Compound & Space group & System & Method & Remark & Result \\
\hline
cubic MgAgAuY & F-43m & - & WC & - & lowest optical phonon frequency at Γ (imaginary shown as negative) 76.20 1/cm \\
monoclinic PtNiNb & C2/c & +1.5% (001) biaxial strain & PET-MAD-S 1.6 (machine-learned potential) & - & lowest optical phonon frequency at Γ (imaginary shown as negative) 91.36 1/cm \\
orthorhombic Zn$_{3}$CdSeTe$_{3}$ & Pmm2 & - & GGA-PBEsol & - & lowest optical phonon frequency at Γ (imaginary shown as negative) 43.52 1/cm \\
MoPt2-type Pt$_{2}$V & - & -0.75% (010) biaxial strain & r²SCAN & - & lowest optical phonon frequency at Γ (imaginary shown as negative) 108.4 1/cm \\
MgHgC4N4S4 & I-4 & on the lattice of CdHgC4N4S4 & GGA-PBEsol & - & lowest optical phonon frequency at Γ (imaginary shown as negative) 35.67 1/cm; direction-averaged optical dielectric constant 3.249; direction-averaged n(0) 1.802; Δn (n$_{e}$ − n$_{o}$) -0.149 \\
rhombohedral SiP & R-3m & at 1.5 GPa & r2SCAN+D3(BJ) & - & lowest optical phonon frequency at Γ (imaginary shown as negative) 116.5 1/cm \\
hexagonal AlIn$_{2}$P$_{3}$ & P6$_{3}$mc & - & r²SCAN & - & lowest optical phonon frequency at Γ (imaginary shown as negative) 38.03 1/cm; lattice thermal conductivity at 300 K, averaged over x, y and z 34.37 W/(m·K); κ$_{L}$ (⊥ c, 300 K) 38.98 W/(m·K); phonon thermal conductivity along the c-axis at 300 K 25.16 W/(m·K); isotropic average of the lattice thermal conductivity tensor at 300 K in the absence of isotopic disorder 34.51 W/(m·K) \\
rhombohedral AlInSb$_{2}$ & R3m & - & GGA-PBEsol & - & lowest optical phonon frequency at Γ (imaginary shown as negative) 28.98 1/cm \\
MnRu3Ga2 & P-3m1 & - & SevenNet-0 (machine-learned potential) & - & lowest optical phonon frequency at Γ (imaginary shown as negative) 86.43 1/cm \\
trigonal ZrHfSe$_{3}$Te & P3m1 & -2.25% axial strain along [1-100] at fixed cross-section & rVV10 & - & lowest optical phonon frequency at Γ (imaginary shown as negative) 23.07 1/cm \\
InS & P63/mmc & - & sX-LDA & - & lowest optical phonon frequency at Γ (imaginary shown as negative) 15.29 1/cm \\
AgInSnO4 & I-4 & - & HSE & - & lowest optical phonon frequency at Γ (imaginary shown as negative) 49.32 1/cm \\
orthorhombic NbVN$_{2}$ & Pmm2 & - & PET-MAD-S 1.6 (machine-learned potential) & - & lowest optical phonon frequency at Γ (imaginary shown as negative) 258.6 1/cm \\
AlPS2Se2 & C2 & - & GGA-PBEsol & - & lowest optical phonon frequency at Γ (imaginary shown as negative) 58.94 1/cm; direction-averaged optical dielectric constant 6.274; direction-averaged n(0) 2.505 \\
orthorhombic Bi$_{2}$Ti$_{4}$Sb$_{5}$As & Amm2 & -1.2% (010) biaxial strain & GGA-PBEsol & - & lowest optical phonon frequency at Γ (imaginary shown as negative) 64.55 1/cm \\
Ga2AlBP4 & R3m & on the lattice of Ga2AlBAs4 & GGA-PBEsol & - & lowest optical phonon frequency at Γ (imaginary shown as negative) 69.80 1/cm \\
tetragonal Ag$_{8}$Cu & I4/mmm & - & GGA-PBEsol & - & lowest optical phonon frequency at Γ (imaginary shown as negative) 85.18 1/cm \\
tetragonal FeTi$_{5}$ & P4/mmm & - & GGA-PBEsol & - & lowest optical phonon frequency at Γ (imaginary shown as negative) 92.91 1/cm \\
rhombohedral SnMgPb$_{3}$Te$_{5}$ & R3m & - & r²SCAN & - & lowest optical phonon frequency at Γ (imaginary shown as negative) 30.56 1/cm \\
tetragonal NiPtW & P4/nmm & - & HSE & doubtful: the run may have ended in a false, metastable or unconverged electronic or spin state & lowest optical phonon frequency at Γ (imaginary shown as negative) 56.52 1/cm \\
tetragonal Al$_{2}$B$_{3}$N$_{5}$ & I-4m2 & at 2 GPa & r2SCAN+D3(BJ) & - & lowest optical phonon frequency at Γ (imaginary shown as negative) 222.2 1/cm; direction-averaged optical dielectric constant 4.491; direction-averaged n(0) 2.119; Δn (n$_{e}$ − n$_{o}$) -0.016 \\
rhombohedral TaHf$_{3}$N$_{3}$ & R3m & - & r²SCAN & - & lowest optical phonon frequency at Γ (imaginary shown as negative) 62.38 1/cm \\
rhombohedral MnCaF$_{6}$ & R-3 & uniaxial [0001] strain of -4.5% & HSE & doubtful: two programs disagree under PBEsol & lowest optical phonon frequency at Γ (imaginary shown as negative) 48.31 1/cm \\
hexagonal TiTe$_{2}$ & P6$_{3}$mc & +4.5% (0001) biaxial strain & rVV10 & - & lowest optical phonon frequency at Γ (imaginary shown as negative) 18.03 1/cm \\